Within r2SCAN meta-GGA, Si(110) with an Ir₂Si overlayer, with Sc segregation is found to have a specific interfacial energy of -0.99 J m⁻². Within r2SCAN+rVV10, the Pmn2₁ Cu₂CdGeS₄(010)/Fm-3m PbSe(111) interface is found to have an ideal work of separation of 0.26 J m⁻², a shortest film–substrate distance of 3.07 angstrom and a dipole-induced potential shift at the interface of 0.23 eV. Within r2SCAN+rVV10 with HSE06 band edges, an I4/mmm MoSi₂(001)/I-42d MgGeP₂(110) stack (remark: this method failed a lab check: a barrier's change between two metals on one substrate) is found to have an electron barrier height of 0.97 eV and a hole barrier height of 1.12 eV. Within r2SCAN meta-GGA, Si(001)/ScSi(010) heterointerface with Al atoms occupying Si sites (1.69 x 10^14 cm^-2) (remark: a nearly equal site gives another shift; the Fermi level reaches a band edge; a lone dopant may differ; an idealized interface; this method failed its lab check) is found to have an n-type Schottky barrier ΦBn of 0.02 eV and a Schottky barrier height for holes of 0.76 eV.